Calculated properties

Formula  Symmetry  Case  Method  Remark  Result
amorphous In-Zn oxide (In:Zn = 2:1)  -  O atom (bonded to 3 In at 2.07 to 2.16 Å), defect-free, quenched sample 7  r²SCAN  such values missed their lab check; a learned potential made the glass  nuclear quadrupole coupling constant C_Q of ¹⁷O 3.43 MHz; quadrupole asymmetry parameter η 0.81
gas-phase bond fission of ReO₂Cl₃ yielding ReOCl₃ + O  -  -  CCSD(T)//ωB97X-D3(BJ)  not checked against measurements; some of this molecule's thresholds have a large triples correction  bond dissociation energy at 0 K 4.67 eV
rutile (titanium(IV) oxide)  -  Zn-on-Ti substitution (Zn_Ti), charge -1, spin 1/2, about Cs symmetry, nucleus: Ti with 6 O at 1.83 to 2.09 Å, 2.09 Å from the atom with the most spin  HSE  this charge is never the stable one  A_iso(⁴⁷Ti) 3.43 MHz; ⁴⁷Ti anisotropic hyperfine coupling b (A∥ = a + 2b) -0.18 MHz; ⁴⁷Ti quadrupolar coupling constant -19.5 MHz; η 0.03; net spin within the atom's Voronoi cell -0.018 electrons; PAW-sphere s spin population of the atom -0.001 electrons
AlH₂(N,N'-dimethylacetamidinato) on the (111) surface of nickel  -  Me-amd: N,N'-dimethylacetamidinate  rev-vdW-DF2  this method missed its lab check on binding energies; some starts fell apart, so it may be short-lived  harmonic-oscillator adsorption free energy at 10 Pa, 300 °C -0.28 eV; harmonic-oscillator adsorption free energy at 10 Pa, 400 °C 0.03 eV
reactant complex of the gas-phase oxidative addition Cu(hfac) + N2H4 → Cu(hfac)(NH2)2  -  singlet; hfac: hexafluoroacetylacetonate  r²SCAN-D4//ωB97X-D3(BJ)  not checked against measurements  relative enthalpy at 298 K (vs. separated reactants) -153.8 kJ/mol
metathesis reaction TiHI₃ + AlH₃ → TiH₂I₂ + AlH₂I in the gas phase  -  -  ωB97X-D3(BJ)  -  r_Ti–H (new bond in product 1) 1.67 Å; first-product Mayer bond order for the newly created Ti–H bond 0.98; Hirshfeld atomic charge of titanium in product 1 0.34 e; length of the new aluminum–iodine bond in the second reaction product 2.45 Å; MBO(Al–I) for the new bond in the second product 1.20; Hirshfeld charge of the aluminum atom in the second product 0.46 e
ZnTe  F-43m  Cu on Zn's site, in its lowest form at each charge  r²SCAN  not checked against measurements  relaxation volume in charge state 0 -7.5 Å³; minimum dE_f/dε over defect orientations for biaxial tensile strain in the (001) plane, charge state 0 -19 meV/%; max. slope of formation energy vs. (001) biaxial tensile strain across orientational variants of the defect, charge 0 42 meV/%; lowest slope of formation energy vs. tensile strain among defect orientations, uniaxial stress along [110], charge 0 -9 meV/%; strain derivative of the defect formation energy for uniaxial stress along [110] (tensile strain positive), charge state 0, maximum over defect orientations 21 meV/%
chd adsorbed on Rh(111) precovered with 9.9 F per nm²  -  1.01 nm² cell, chd: 1,3-cyclohexadiene  rev-vdW-DF2  this method missed its lab check on clean surfaces  surface binding energy of the adsorbate, E_b (negative if bound) -2.63 eV; ΔΔE_ads vs. clean surface (positive = weaker binding) -0.23 eV
Ge DB with Ge_2O backbonding near the SiO₂/Ge(001) interface  -  0.6 Å into the Ge from interface 1, total charge 0, reaction: Ge• + HCl → Ge-Cl + H  HISS  one path at one site in one model; the released atom ends up bonded, not free; an end point may not be fully relaxed; may include a change elsewhere in the stack; the path dips below its start; not checked against measurements  E_IS − E(DB⁰) − E(HCl, gas) 0.57 eV
indium gallium oxide (amorphous, 2 In per 1 Ga)  -  Ga atom (bonded to 5 O; 3.96 Å from the defect) at an O vacancy holding one H (charge +1; as H on metal; the missing O was bonded to 3 In and 1 Ga; nearest metals In at 2.2 Å, In at 2.2 Å, In at 2.2 Å, Ga at 2.3 Å and Ga at 4.0 Å)  r²SCAN  such values missed their lab check; a learned potential made the glass  ⁷¹Ga quadrupole coupling C_Q (eQV_zz/h) -13.9 MHz; quadrupole asymmetry parameter η 0.66
C  Fd-3m  B on C's site next to Mg on C's site, charge 0, spin 1/2, about Cs symmetry, nucleus: C with 4 C at 1.50 to 1.56 Å, 1.5 Å from the atom with the most spin, mean of 2 alike  r²SCAN on HSE06 geometries  in a test radical the isotropic part was over 25% off the all-electron value  isotropic ¹³C hyperfine coupling constant -13.0 MHz; dipolar ¹³C hyperfine coupling constant T (A∥ = a_iso + 2T) 2.47 MHz
N on O's site near the interface of SiO2 on the polar faces of Al0.25Ga0.75N  -  2.2 Å into the amorphous SiO2 from interface 1, the metal face, (0001), of Al0.25Ga0.75N against SiO2, at a site bonded to 2 Si  HSE  one site in one model  total spin moment in charge state +2 1 Bohr magnetons; distance from the N atom to its nearest bonded neighbor, O, in the +2 charge state 1.299 Å; IAO atomic charge of N for the defect in charge state +2 -0.35 e; maximum on-site spin moment from Hirshfeld partitioning, on N, charge state +2 0.49 Bohr magnetons
amorphous In-Ga-Zn oxide (In:Ga:Zn = 1:1:4)  -  O vacancy with one H 2.5 Å away (charge 0; as H on metal; the missing O was bonded to 1 In, 1 Ga and 2 Zn; the metals nearest to the vacant site are Ga at 1.8 Å, Zn at 2.1 Å, In at 2.4 Å, Zn at 2.5 Å and Ga at 3.3 Å)  HSE  not checked against measurements; a learned potential made the glass; a separate and much higher structure than the next lower charge's  energy relative to the average of the states with one more and one fewer electron (positive means this form is never stable) 1.00 eV
Zn₃MgSe₄  P4̄3m  Ag-on-Mg substitution (Ag_Mg), ordered phase of the alloy  r²SCAN with HSE06 band edges + a polaron self-interaction correction  less sure for a partly filled d or f shell; may be too deep; the host's gap may be too narrow; this method missed its lab check  acceptor ionization energy (0/−1) 0.93 eV; (0/−1) acceptor level below the conduction band 1.71 eV
amorphous In-Ga-Zn oxide (In:Ga:Zn = 2:1:1)  -  Zn atom (bonded to 3 O; to 4 O without the defect; 2.38 Å from the defect) at an O vacancy (charge 0; the missing O was bonded to 1 In, 2 Ga and 1 Zn; nearest metals Ga at 1.6 Å, Ga at 1.6 Å, In at 2.2 Å, Zn at 2.4 Å and In at 3.7 Å)  r²SCAN  such values missed their lab check; a learned potential made the glass  C_Q(⁶⁷Zn) 52.1 MHz; quadrupole asymmetry parameter η 0.15
dissociation of adsorbed SiCl₄ into adsorbed SiCl₃ and Cl on the F-covered, Si-terminated TaSi₂(101̄2) surface (15.7 F nm⁻²)  -  surface cell area 1.53 nm²  RPBE//rev-vdW-DF2  the layer has a lower arrangement that the search missed; the barrier may be far too high, as the path may not begin at the reactant's lowest pose; the surface itself rearranges; counts from the reactant's rearranged layer; the top may be too high, as its layer is in a higher form than the reactant's; the search may have missed a lower arrangement of the layer; may include a further rebuilding of the surface; it binds differently on the clean surface  E_TS(covered) − E_TS(clean), both relative to the gas phase 2.18 eV
interstitial O atom in the vicinity of the a-HfO₂/a-Al₂O₃ interface  -  0.9 Å into the amorphous HfO2 from interface 1, bonded to 1 Hf + 1 O at charge +2, bonded to 2 Al + 1 Hf at charge -2  HSE  one site in one model; its depth differs with its charge  total spin moment in charge state -1 1 Bohr magnetons; distance from the O atom to its nearest bonded neighbor, Al, in the -1 charge state 1.818 Å; IAO atomic charge of O for the defect in charge state -1 -0.72 e; maximum on-site spin moment from Hirshfeld partitioning, on O, charge state -1 0.54 Bohr magnetons
distorted cubic TaN(100) without adsorbates  -  surface N atom (bonded to 4 Ta, and to Si of the adsorbate; 0.2 Å above the adsorbate-free surface's top heavy atom) beside intact adsorbed trisilylamine, surface coverage 0.65 nm⁻²  RPBE ΔSCF on r²SCAN+rVV10 geometries  its lab check passed, but had no case like this; the thin slab distorts; the surface is metastable, as it has a lower form; the slab is probably too thin, so it may be 0.4 eV off; at best metastable, as a reacted form is lower; a bond of the surface opens  N 1s binding energy (referenced to the Fermi level, calibrated to one measured line) 397.94 eV; N 1s binding energy shift relative to the substrate peak -0.51 eV
Ru  P63/mmc  Ti-Cl pair (Ti on Ru's site and Cl off-centre on a vacant Ru site), 96-site supercell, 2.30 Å apart, on lattice sites 2.65 Å apart, sharing 2 host neighbours, Cl beside 2 Ru  r²SCAN  -  shortest chlorine-ruthenium distance 2.34 Å; off-centre shift of chlorine relative to its lattice site 0.57 Å
F on O's site in amorphous Ga-Zn oxide (Ga:Zn = 5:1)  -  at an O site originally bonded to Ga at 1.90 Å, Ga at 1.92 Å, Zn at 2.01 Å, Zn at 2.12 Å  DD-PBE0  a learned potential made the glass; not checked against measurements; one site in one model; includes a lasting rearrangement of the glass  O-vacancy filling reaction energy vs. ½F₂ (q_empty = 0, q_filled = +1, E_F at CBM, favorable below zero) -3.89 eV
hydroxylated hexagonal La2O3(0001), with 10.0 OH per nm²  -  F atom (bonded to La of the surface; accepting 3 H bonds from O) of reacted XeF2 (split into Xe (with no bond to the surface) and 2 × F (on La)), coverage 0.83 per nm²  PBEsol ΔSCF on r²SCAN+rVV10 geometries  not checked against measurements; one of several forms of this termination; the surface is metastable, as it has a lower form; other products may be lower; a little less sure, as it converged slowly  F 1s core-level shift (CLS) from the line of F bound to Xe in gas-phase XeF₂ -4.75 eV
indium gallium oxide (amorphous, 3 In per 1 Ga)  -  O atom (bonded to 3 In and 1 Ga at 1.97 to 2.29 Å), non-defective cell, melt-quench realization 7  r²SCAN  such values missed their lab check; a learned potential made the glass  nuclear quadrupole coupling constant C_Q of ¹⁷O 2.74 MHz; quadrupole asymmetry parameter η 0.55
orthorhombic antipolar HfO₂ (space group No. 61, Pbca) containing aluminum on 6.25% and niobium on 6.25% of its cation sites  -  epitaxially strained to the (001) plane of the polar phase at 0% biaxial strain, in its own lowest-energy orientation, single Hf₂₈Al₂Nb₂O₆₄ SQS  r²SCAN+rVV10  not checked against measurements  shortest lattice parameter of the pseudocubic cell 4.979 Å; intermediate edge length of the pseudocubic cell 5.004 Å; longest cell edge in the pseudocubic setting 5.235 Å
c-diindium trioxide  -  Tc-on-In substitution (Tc_In), charge +3, spin 1/2, on the In site with 6 O at a mean 2.19 Å, about C2 symmetry, nucleus: Tc with 6 O at 1.78 to 2.18 Å, part of the defect and with the most spin  PBEsol on HSE06 geometries  transition-metal guests' couplings missed their lab check; the orbital term is left out, and may be large  a_iso for technetium-99 -219 MHz; ⁹⁹Tc dipolar hyperfine constant b (A∥ = a + 2b) -123 MHz